First-principles data

SrBi2O6 (P-31m, trigonal) by r²SCAN -> (s11 + s12) at T = 0 K 4.62 1/TPa, S13 at 0 K -2.66 1/TPa, S33 at 0 K 15.4 1/TPa
chalcopyrite CdGeAs2 (I-42d) by r2SCAN+rVV10 -> (s11 + s12) at T = 0 K 12.6 1/TPa, S13 at 0 K -7.77 1/TPa, S33 at 0 K 21.8 1/TPa